Calculated properties

At the r²SCAN level, Ta on Al's site in rhombohedral LaAlO3 (space group R-3c) shows a Ta–O nearest-neighbour bond length for charge +2 of 1.96 angstrom and an off-centre displacement of the Ta atom at charge +2 of 0.00 angstrom.